Calculated properties

| formula | space group | case | theory | remark | result |
|---|---|---|---|---|---|
| Fe-Co compound FeCo8 | I4/mmm | (100) surface, film 14.8 angstroms in thickness | DFT-PBEsol | - | net magnetization 1.74 μ_B/atom |
| dihafnium silicide(100) | I4/mcm | film 6.5 angstroms in thickness | DFT-PBEsol | - | density of states within about 0.2 eV of the Fermi energy 0.835 states/eV per atom |
| ordered InGaS0.5Te2.5 | Cm | neutral antisite S on the Te sublattice (next to 1 Ga and 2 In), 30-atom supercell, referenced to the pure elements | DFT-PBEsol | - | formation enthalpy -0.54 eV |
| beryllium zinc tin arsenide (BeZnSn2As4) | I-4 | (100) surface, film 5.7 angstroms in thickness | HISS+SOC | - | calculated Eg^dir 1.474 eV |
| Sb8Te3 | C2/m | I substituting for Te (6-fold site), 1 in 9 | HSE06+D3(BJ) | - | substitutional energy 0.14 eV |
| Sr-Cu compound SrCu12 | C2/m | - | BEEF-vdW | - | density of states within about 0.4 eV of the Fermi energy 0.316 states/eV per atom |
| ScAgGa | Immm | (100) surface, 4.5 Å film | r²SCAN+D3(BJ)-ATM | - | specific surface energy 1.45 J/m² |
| Ca-Ga-Al compound Ca3Ga4Al2 | C2/m | neutral Ga vacancy (4-fold site), calculated in a cell of 27 atoms | DFT-r2SCAN | - | density of states within about 0.4 eV of the Fermi energy 0.349 states/eV per atom |
| lanthanum scandium platinum germanide (LaScPt2Ge2) | P-3m1 | (10-10) surface, film 3.8 angstroms in thickness | vdW-DF-C09 | doubtful: it includes the strain energy of another functional's geometry | specific surface energy 1.94 J/m² |
| BeZn3S4 | P-43m | Cd substituting for Zn, 1 in 12 | DFT-r2SCAN | - | substitutional energy 0.58 eV |
| V4Ni2P3 | Amm2 | - | PBEsol+DMFT | - | long-time d-shell moment in the paramagnet (maximum over sites) 0.308 Bohr magnetons; largest equal-time local magnetic moment of any d shell 1.896 Bohr magnetons; ratio of the quasiparticle effective mass to the band mass 1.321 |
| Hf-Sn compound Hf2Sn | I4/mcm | - | DFT-PBEsol | - | bulk modulus 125 GPa |